Computed values

When Au1 Hf4 Pd15 (P4/mmm, #123) is calculated with DFT-r2SCAN, the states at Fermi level with spin-orbit coupling is 0.21 per eV per atom.
We ran DFT-r2SCAN on Ga5 Ir2 (C2/c, #15) and found that its states at Fermi level with spin-orbit coupling is 0.16 per eV per atom.
We ran DFT-r2SCAN on Nb1 Ta3 (Fm$\bar{3}$m, #225) and found that its states at Fermi level with spin-orbit coupling is 1.31 per eV per atom and its cohesive energy with spin-orbit coupling is 7.22 eV/atom.
When Hf1 Rh4 Sc3 (R$\bar{3}$m, #166) is calculated with DFT-r2SCAN, the states at Fermi level with spin-orbit coupling is 0.59 per eV per atom and the cohesive energy with spin-orbit coupling is 5.92 eV/atom.
We ran DFT-r2SCAN on LaAu2ZnGe (I-4m2) and found that its states at Fermi level with spin-orbit coupling is 0.41 per eV per atom.
When Al3 C3 Cr4 Hf2 (C2/c, #15) is calculated with DFT-r2SCAN, the states at Fermi level with spin-orbit coupling is 0.43 per eV per atom and the cohesive energy with spin-orbit coupling is 5.41 eV/atom.
When Ni3 Pt2 Y1 (P6/mmm, #191) is calculated with DFT-r2SCAN, the states at Fermi level with spin-orbit coupling is 0.66 per eV per atom and the cohesive energy with spin-orbit coupling is 5.22 eV/atom.
We ran DFT-r2SCAN on Ga3 Hf3 Ni1 Rh2 (P$\bar{6}$2m, #189) and found that its states at Fermi level with spin-orbit coupling is 0.39 per eV per atom.